Simulation summary

AlH(CH3O)* → Al(CH3O)* + H* on the Al-terminated Al3Ta(110) surface; harmonic transition-state theory on optB88-vdW//rev-vdW-DF2 (remark: the same calculation in rev-vdW-DF2 missed its lab check on barriers; the saddle is mainly another motion than the bond's breaking); log10 of the forward rate constant in s⁻¹ (200 °C): 3.9; log10 of the forward rate constant in s⁻¹ (300 °C): 5.5; log10 of the forward rate constant in s⁻¹ (400 °C): 6.6; log10 of the backward rate constant in s⁻¹ (300 °C, per site at unit coverages): 13.1
reaction Ti(CH3CH(CH3)OH)(CH3CH(CH3)O)3(NH2)* → Ti(CH3CH(CH3)O)3(NH2)* + CH3CH(CH3)OH* on N/Ti-terminated TiN(100); harmonic transition-state theory on optB88-vdW//rev-vdW-DF2 (remark: the same calculation in rev-vdW-DF2 missed its lab check on barriers); log10 of the forward rate constant in s⁻¹ (200 °C): 6.9; log10 of the forward rate constant in s⁻¹ (300 °C): 8.1; log10 of the forward rate constant in s⁻¹ (400 °C): 9.0; log10 of the backward rate constant in s⁻¹ (300 °C, per site at unit coverages): 4.8
the reaction SiHN(CH3)2* → SiN(CH3)2* + H* on Mo(321); harmonic transition-state theory on RPBE//rev-vdW-DF2; log10 of the forward rate constant in s⁻¹ (200 °C): 13.0; log10 of the forward rate constant in s⁻¹ (300 °C): 13.1; log10 of the forward rate constant in s⁻¹ (400 °C): 13.1; log10 of the backward rate constant in s⁻¹ (300 °C, per site at unit coverages): 7.4
*W(C6H6)2 → *W(C6H6) + *C6H6 on the Si-terminated (112) facet of tetragonal-phase WSi2; harmonic transition-state theory on RPBE//rev-vdW-DF2 (remark: the path may rise further; the barrier may be far too high, as the path may not begin at the reactant's lowest pose; only an estimate, as no saddle converged); log10 of the forward rate constant in s⁻¹ (200 °C): -4.3; log10 of the forward rate constant in s⁻¹ (300 °C): -1.1; log10 of the forward rate constant in s⁻¹ (400 °C): 1.1; log10 of the backward rate constant in s⁻¹ (300 °C, per site at unit coverages): -28.3; log10 of the reaction probability per collision from the gas (300 °C): -19.9
SiN(a) → N(a) + Si(a) on the NbSi2(10-12) surface terminated by Si; harmonic transition-state theory on optB88-vdW//rev-vdW-DF2 (remark: the same calculation in rev-vdW-DF2 missed its lab check on barriers); log10 of the forward rate constant in s⁻¹ (200 °C): 1.8; log10 of the forward rate constant in s⁻¹ (300 °C): 3.7; log10 of the forward rate constant in s⁻¹ (400 °C): 5.0
elementary step OSiO* → SiO* + O* at the Ni/Si-terminated (111) surface of NiSi; harmonic transition-state theory on RPBE//rev-vdW-DF2 (remark: the barrier may be too low, as DFT didn't follow the whole path); log10 of the forward rate constant in s⁻¹ (200 °C): 8.2; log10 of the forward rate constant in s⁻¹ (300 °C): 9.0; log10 of the forward rate constant in s⁻¹ (400 °C): 9.5; log10 of the backward rate constant in s⁻¹ (300 °C, per site at unit coverages): 6.9
reaction Al(iPr-amd)* → Al* + iPr-amd* on Cu(111), iPr-amd: N,N'-diisopropylacetamidinate; harmonic transition-state theory on optB88-vdW//rev-vdW-DF2 (remark: the same calculation in rev-vdW-DF2 missed its lab check on barriers); log10 of the forward rate constant in s⁻¹ (200 °C): -9.1; log10 of the forward rate constant in s⁻¹ (300 °C): -5.6; log10 of the forward rate constant in s⁻¹ (400 °C): -3.2; log10 of the backward rate constant in s⁻¹ (300 °C, per site at unit coverages): 11.3
decomposition of surface-bound CH3NH to surface-bound CH3 and NH on silicon-terminated Mo3Si(110); harmonic transition-state theory on rev-vdW-DF2 (remark: this method missed its lab check on barriers); log10 of the forward rate constant in s⁻¹ (200 °C): -6.1; log10 of the forward rate constant in s⁻¹ (300 °C): -2.8; log10 of the forward rate constant in s⁻¹ (400 °C): -0.5; log10 of the backward rate constant in s⁻¹ (300 °C, per site at unit coverages): -6.3